Within r2SCAN, HfPdAu (Cmmm) is found to have a wavelength of the dip in reflectivity of 700 nm and a R_min at the reflectivity dip of 34 %.
Within r2SCAN+rVV10, KCaHoBr6 (P-31c) is found to have an average QTAIM atomic volume of K of 22.2 Å^3, an average QTAIM atomic volume of Ca of 13.7 Å^3, an average QTAIM atomic volume of Ho of 15.5 Å^3 and an average QTAIM atomic volume of Br of 43.0 Å^3.
Within r2SCAN, ZrTi5N6 (C2/m) is found to have a C_abs/V of a small sphere in water (400–700 nm) of 46 μm²/μm³ and a C_abs/V of a small sphere in water (700–1350 nm) of 1.5 μm²/μm³.
MnBO3 (P21/m) was studied in HSE06, where its computed E_g^dir equals 2.97 eV.